Computed values

SnSeS (space group P3m1) (2 + 2 superlattice) was studied in HSE06+D3, where its theoretical density equals 5.067 g/cm3, its ⟨dNN⟩ equals 2.614 angstrom, its lattice parameter a equals 3.730 angstrom, its unit cell dimension c equals 12.50 angstrom, its average distance from S to its 3 nearest neighbors equals 2.584 angstrom and its average distance from Se to its 3 nearest neighbors equals 2.673 angstrom.

Within GGA-PBEsol, MnCoFe2 (space group P4/mmm) (4 + 4 superlattice) is found to have a theoretical density of 8.654 g/cm3, a ⟨dNN⟩ of 2.409 angstrom, a lattice parameter a of 2.784 angstrom, a unit cell dimension c of 22.33 angstrom, an average distance from Co to its 8 nearest neighbors of 2.420 angstrom and an average distance from Mn to its 8 nearest neighbors of 2.407 angstrom.